According to r2SCAN, BaMg5In7 (space group Imm2) has a width of the photon-energy range with hyperbolic dispersion of 0.00 eV and an average imaginary part of the interband relative permittivity (800–2500 nm) of 68.